DFT results

compound & symmetry & functional & result \\
\hline
In3P2As & Cm, monoclinic & MACE-MPA-0 (machine-learned potential) & shear modulus (Hill average) 25.61 GPa; Young's modulus (Hill average) 67.69 GPa \\
FeCo2Ni & I-4m2, tetragonal & EAM (force field) & shear modulus (Hill average) 56.79 GPa; Young's modulus (Hill average) 152.4 GPa; elastic constant C11 193.4 GPa; elastic constant C12 142.3 GPa; elastic constant C13 148.0 GPa; elastic constant C33 186.4 GPa \\
Cd2Mg5Zn3Te10 & Pm, monoclinic & SevenNet-l3i5 (machine-learned potential) & shear modulus (Hill average) 13.74 GPa; Young's modulus (Hill average) 36.55 GPa; highest zone-centre vibration of the computed cell 241.1 cm⁻¹; energy of mixing from CdZn4Te5 and CdMg4Te5 in the R3m structure 4.767 meV/atom \\
Mg6AsP2Br3 & R32, rhombohedral & PET-OMAD-S (machine-learned potential) & shear modulus (Hill average) 15.36 GPa; Young's modulus (Hill average) 41.31 GPa; highest zone-centre vibration of the computed cell 295.6 cm⁻¹; energy of mixing from Mg2PBr and Mg2AsBr in the P-6m2 structure -0.962 meV/atom; Poisson's ratio (Hill average) 0.345 \\